Calculated properties

compound; symmetry; system; method; result
Mg2Cd3Se2Te3; Cm; (010) surface, 8.9 Å film; r²SCAN; electron affinity 3.57 eV
La6Bi2AsTe3; P-1; lead-for-bismuth substitution, 1 in 6; PBEsol; density of states within about 0.4 eV of the Fermi energy 0.445 states/eV per atom